At the BEEF-vdW level, monoclinic Co$_3$IrMo$_4$Rh$_8$ (Cm, monoclinic) shows a magnetic moment per atom of 0.2 μB/atom.
According to r2SCAN, orthorhombic AlCu$_6$GaSr$_4$ (Fmm2, orthorhombic) (fixed Sr$_4$Au$_6$AlGa cell) has a mean distance to the closest neighbouring atom of 2.866 Å and a Cu-site bond length averaged over the 3 nearest neighbours of 2.694 Å.